Calculated properties

HSE run on Al5P2AsSb2 [Imm2], (100) surface, 6.1 Å film finished: theoretical band gap = 0.69 eV